quartz (silica) in P3221, Tc substituting for Si, charge -1, spin 2, about C2 symmetry, nucleus: Tc with 4 O at 1.93 to 1.97 Å, part of the defect and with the most spin
functional: HSE
remark: transition-metal guests' couplings missed their lab check; the orbital term is left out, and may be large
⁹⁹Tc Fermi-contact hyperfine constant: -102 MHz
⁹⁹Tc dipolar hyperfine constant b (A∥ = a + 2b): 11.9 MHz